DFT results

| Formula | Space group | Case | Method | Remark | Result |
|---|---|---|---|---|---|
| Si₂CN₄ | Aea2, No. 41 | Se_N defect, 8b site, CN = 1 (C), d_avg = 1.21 Å | r²SCAN with HSE06 band edges | such peaks were too low in GaN; this method missed its lab check on levels | luminescence peak if a centre of charge +1 captures an electron radiatively 1.73 eV |
| LiNbO3-type LiTaO₃ | - | Br_O defect | r²SCAN with HSE06 band edges | such peaks were too low in GaN; this method missed its lab check on levels | luminescence peak if a centre of charge +3 captures an electron radiatively 1.49 eV |
| Ga7AlAs8 | F-43m | Au on Al's site, an ordered alloy | r²SCAN with HSE06 band edges | such peaks were too low in GaN | free-to-bound emission peak (radiative hole capture, initial q = -2) 0.84 eV |
| ordered ZnSe₀.₂₅S₀.₇₅ | P-43m, No. 215 | Mnᵢ defect, chemically ordered alloy | r²SCAN with HSE06 band edges | a lower state may be missing; such peaks were too low in GaN | free-to-bound emission peak (radiative hole capture, initial q = +1) 1.05 eV |
| HfSiO₄ | I4₁/amd, No. 141 | Na_Si defect | r²SCAN with HSE06 band edges | an unsure finite-size correction; such peaks were too low in GaN | luminescence peak if a centre of charge -2 captures an electron radiatively 2.96 eV |
| ordered Ga₀.₂₅Al₀.₇₅P | P-43m, No. 215 | Mo_Ga defect, chemically ordered alloy | r²SCAN with HSE06 band edges | such peaks were too low in GaN | free-to-bound emission peak (radiative hole capture, initial q = 0) 1.26 eV |
| normal spinel MgAl₂O₄ | - | Ta_Mg defect | r²SCAN with HSE06 band edges | an unsure finite-size correction; such peaks were too low in GaN | free-to-bound emission peak (radiative hole capture, initial q = +2) 2.49 eV |
| alpha-quartz GeO₂ | P3₁21, No. 152 | Nb_Ge defect | r²SCAN with HSE06 band edges + a polaron self-interaction correction | a charge may not be stable; such peaks were too low in GaN; this method missed its lab check on levels | free-to-bound emission peak (radiative hole capture, initial q = 0) 3.53 eV |
| ordered Mg₀.₁₂₅Zn₀.₈₇₅Se | F-43m, No. 216 | Cu_Zn defect, chemically ordered alloy, 4b site, 4 Se neighbors, mean bond length 2.47 Å | r²SCAN with HSE06 band edges + a polaron self-interaction correction | such peaks were too low in GaN; this method missed its lab check on levels | luminescence peak if a centre of charge 0 captures an electron radiatively 1.10 eV |